First-principles data

NbSn2 (P6422, No. 181) by PET-MAD-S 1.6 (machine-learned potential) → energy difference ΔE with respect to the Fddd phase 20.99 meV/atom
RhSn2 (Pnma, No. 62) by DFT-LDA (remark: doubtful: it includes the strain energy of another functional's geometry) → energy difference ΔE with respect to the Fddd phase 73.00 meV/atom